Computed values

| Formula | Symmetry | Case | Functional | Formation enthalpy [eV per atom] | experiment |
|---|---|---|---|---|---|
| SrO2 | C2/c | - | DFT-r2SCAN | -2.1 | SrO2 (I4/mmm): formation enthalpy -154 kcal/mol (298 K) |
| RuSi2 | C2/m | - | DFT-r2SCAN | -0.5 | RuSi2 (phase not stated): formation enthalpy -16 kcal/mol, or -0.231 eV/atom (298 K) |
| AlPt6Sr2 | C2/m | - | r2SCAN+rVV10 | -0.8 | - |
| Li5InSe4 | Pmmn | - | r2SCAN+rVV10 | -1.2 | - |
| CdGdRbSe3 | Cmcm | - | r2SCAN+rVV10 | -1.6 | - |
| Ni6Ca2As5 | I4/mmm | - | DFT-r2SCAN | -0.6 | - |
| Bi2Sr3O | Pbam | - | r2SCAN+rVV10 | -1.6 | - |
| Sn2Sr5As6 | Pbam | - | DFT-r2SCAN | -1.1 | - |
| Hg2GeSe4 | I-4 | - | r2SCANh | -0.3 | - |
| GaMn6V5 | Immm | - | DFT-r2SCAN | -0.3 | - |
| MoCu2O4 | Fddd | - | r2SCAN+rVV10 | -1.4 | - |
| ZnHg8Mg7O16 | C2/m | - | r2SCANh | -1.6 | - |
| Ag16Be8Sn8OTe32 | Cm | no spin | r2SCAN+rVV10 | -0.2 | - |
| Ba5Sb2O2 | Cc | - | DFT-r2SCAN | -2.0 | - |
| Cd5Gd | Cmmm | - | DFT-r2SCAN | -0.2 | - |
| AlBO3 | Cc | - | DFT-r2SCAN | -2.8 | - |
| Ti4CN | Imma | - | DFT-PBEsol | -1.1 | - |
| perovskite CrInO3 | - | - | DFT-r2SCAN | -2.1 | - |
| Pt2Pd3 | I4/mmm | - | DFT-r2SCAN | 0.0 | - |
| Ba2HfO4 | I4/mmm | - | r2SCAN+rVV10 | -3.5 | - |
| PdF3 | P321 | - | DFT-r2SCAN | -1.4 | Pd2F6 (R-3): formation enthalpy -967.4 kJ/mol (298.15 K, fluorine bomb calorimetry) |
| Ag3ZnF6 | P21/c | - | r2SCAN+rVV10 | -1.6 | - |
| Gd3HgC | Pm-3m | - | DFT-r2SCAN | -0.4 | - |
| AlGa3Ti5 | P6_3/mcm | - | DFT-r2SCAN | -0.5 | - |
| MgRh31 | Pm-3m | - | DFT-r2SCAN | 0.0 | - |
| Ga3AuPr | I4mm | - | r2SCAN+rVV10 | -0.7 | - |
| AlLa3C3 | Pmma | - | DFT-r2SCAN | -0.4 | - |
| InLa3O6 | R-3 | - | DFT-r2SCAN | -3.2 | - |
| Al15InAg16Se8S24 | P1 | - | r2SCANh | -0.9 | - |
| Hf2GeSb3 | P-4m2 | - | r2SCAN+rVV10 | -0.5 | - |
| IrKS2 | R-3m | - | r2SCANh | -0.9 | - |
| Nb3WSe8 | Cm | - | r2SCAN+rVV10 | -0.9 | - |